[HSE06] TaW2Mo3 (P4/mmm, tetragonal): density of states within about 0.4 eV of the Fermi level = 0.390 states/eV per atom
[PBEsol] Ca3Zn2Ga (P-3m1, trigonal): bulk modulus = 39 GPa
[HSEsol] NbCr7 (C2/m, monoclinic): density of states within about 0.4 eV of the Fermi level = 0.421 states/eV per atom
[HSE06] MgYAlGe2(11-20) surface (P3m1, trigonal), 8.5 Å film: calculated band gap = 0.44 eV
[PBEsol] Ca2Mg3Zn (R-3m), Au substituting for Zn, 1 in 4: density of states within about 0.4 eV of the Fermi level = 0.656 states/eV per atom
[r2SCAN] In3GaP3Sb(0 1 0) surface (Amm2, orthorhombic), 16.7 Å film: ionization potential = 4.70 eV
[HSE06] Y3Sn7(0 1 0) surface (Cmmm, orthorhombic), 13.1 Å film: work function = 3.98 eV
[r2SCAN] Sr2ScRuO6 (C2/m, monoclinic), v(O)[0] (5-fold site), 30-atom cell (remark: not the ground state): net spin moment of the cell = 9 μB, largest spin moment on one atom = 2.017 μB
[LDA] B4N3P (Amm2, orthorhombic), v(P)[0], 64-atom cell, from the pure elements (remark: doubtful: it includes the strain energy of another functional's geometry): defect formation energy = 1.70 eV
[OFR2] NaAgTl2F6 (R3, rhombohedral), Br(F) (2-fold site), 1 in 18 (remark: doubtful: it includes the strain energy of another functional's geometry): substitution energy = 1.44 eV
[MACE-MPA-0 (machine-learned potential)] BaRuP(1 0 1) surface (P4/nmm, tetragonal), 11.2 Å film: surface energy = 0.68 J/m²
[HSE06] Sn2Si3C2Ge3 (I-4m2, tetragonal), Ga(Si) (next to 4 C), 1 in 15: density of states within about 0.4 eV of the Fermi level = 0.081 states/eV per atom
[PBEsol] ThRuSi3 (I4mm, tetragonal), Ru(Th)[0], 25-atom cell, from the pure elements: defect formation energy = 4.29 eV
[HSE06] La6YS8 (I4/mmm, tetragonal), Y(i)[0], 30-atom cell, from the pure elements (remark: doubtful: it includes the strain energy of another functional's geometry): defect formation energy = -0.81 eV
[PBEsol] Mg2La2Sb2N (I4/mmm, tetragonal): lowest optical phonon at the zone centre (negative if imaginary) = 71.06 cm⁻¹
[r2SCAN] In3Ga2AsSb4 (Cm): energy of formation = -0.26 eV per atom